Calculated properties

compound; symmetry; system; functional; remark; effective mass of electrons [m_0]
Y2Al3BN6; Cm; at 3 GPa; r2SCAN; doubtful; 0.51